gas-phase oxidative addition Rh(hfac)(CO) + NH3 → RhH(hfac)(NH2)(CO), hfac: hexafluoroacetylacetonate / transition-state theory with Eckart tunneling on r2SCAN-D4//ωB97X-D3(BJ) (remark: the same calculation in ωB97M-V missed its lab check on rates; may be far slower at low pressure; the pair may be trapped as a complex) / log10 k_HPL at 100 °C (k in cm³/molecule/s) -9.6 / log10 k_HPL at 200 °C (k in cm³/molecule/s) -10.4 / log10 k_HPL at 300 °C (k in cm³/molecule/s) -11.0 / log10 k_HPL at 400 °C (k in cm³/molecule/s) -11.4
gaseous Rh(dmae)⁻, quartet, anion of: (2-dimethylaminoethoxo)rhodium / PBE0-D3(BJ)//ωB97X-D3(BJ) (remark: the doublet is spin-contaminated, so the true gap may differ much; a ground state's spin is unsure) / electronic spin-state splitting E_doublet − E_quartet 0.15 eV